Compound & Space group & Case & Theory & V/N [Å³ per atom] \\
\hline
ordered Cd0.5Zn0.5S & P-4m2 & +1.5% biaxial strain in the (001) plane & DFT (PBEsol) & 22.1 \\